Computed values

Crystal  Symmetry  System  Theory  Remark  Result
orthorhombic MgH2OCl2  Pnma  -  HSE06 hybrid DFT  -  calculated bandgap energy 6.93 eV
gallium chloride  -  two-dimensional (2D) nanosheet  HSE06 hybrid DFT  doubtful: two programs disagree under PBEsol  conduction band minimum below the vacuum level 3.41 eV
AgHS  Aem2  Se substituting for S, 1 in 8  rVV10  -  lattice constant a 4.927 Å; lattice parameter b 7.485 Å; lattice parameter c 6.255 Å; average nearest-neighbor distance at the doped site 1.505 Å; volumetric strain based on volume per atom 2.022 %
tetragonal LaHfRh2 (110)  P4/mmm  4.6 Å film  TM  doubtful: it includes the strain energy of another functional's geometry  surface energy σ 1.39 J/m2
monoclinic wolframite-type CuWO4  P2/c  (001) surface, 7.5 Å film  r2SCAN meta-GGA  not the ground state  E_vac − E_VBM 7.98 eV
Pu2Pd2In  P4/mbm  (101) surface, 6.9 Å film  SOGGA  not the ground state  electronic DOS in a window of about ±0.2 eV centered on the Fermi energy 3.565 states/eV per atom; near-EF spin polarization 86.11 %; maximum local spin moment 5.538 Bohr magnetons
cubic AgCd (110)  Pm-3m  7.0 Å film  DFT-LDA  -  surface energy σ 0.99 J/m2
hexagonal ZrPtSi (10-10)  P-62m  20.8 Å film  r2SCAN meta-GGA  -  workfunction 4.46 eV
GaS2  P-1  sheet, 2 layers  r²SCAN+D3(BJ)  -  electron effective mass 0.36 m_0
Co2PdNi2  R-3m  (10-11) surface, 8.8 Å film  EAM (force field)  -  surface energy σ 1.87 J/m2
monoclinic InGa4AlSb6 (010)  Cm  6.5 Å film  MS0  -  calculated bandgap energy 0.75 eV
tetragonal Ba2GaAl4Si3  P-4m2  neutral Ba-site vacancy (V_Ba), 30-atom cell  DFT (PBEsol)  -  electronic DOS in a window of about ±0.4 eV centered on the Fermi energy 0.304 states/eV per atom
La2Pd6B  P-3m1  -  DFT (PBEsol)  without LO-TO splitting  highest phonon wavenumber at q = 0 (without LO–TO splitting) 525 cm⁻¹
Ta2O5  Cmmm  Te substituting for Ta, 12.5% Te  AM05  doubtful  total magnetic moment per cell 0.332 Bohr magnetons; maximum local spin moment 0.071 Bohr magnetons
HfTiNbSn  -  (110)-oriented film, about 12 Å thick, with In for the outermost Sn  HSE06 hybrid DFT  -  calculated bandgap energy 0.00 eV
tetragonal CaLaIr4As4  P4/mmm  -  r2SCAN meta-GGA  -  V/N 19.4 A^3/atom